{"compound": "Pb2Tl3Br8", "space_group": "C2/m, #12", "method": "r²SCAN+rVV10", "net moment [μB/atom]": 0.08}